a 5-atom rhodium cluster adsorbed on the α-cristobalite SiO2(101) surface bearing 2.4 trimethylsiloxy and 2.4 OH groups per nm² (energetically preferred 3D or upright adsorption geometry) was studied in r2SCAN+rVV10 (remark: may include a change of the surface itself; an atom lies within the surface), where its shortest intracluster Rh–Rh distance equals 2.43 Å, its shortest adsorbate–H(surface) distance equals 1.99 Å, its Bader charge transfer from the cluster to the support (positive when the cluster loses electrons) equals 0.15 e, its total Hirshfeld spin moment of the cluster equals 0.8 μ_B and its cluster–substrate binding energy excluding the relaxation of the detached cluster (positive = bound) equals 2.82 eV.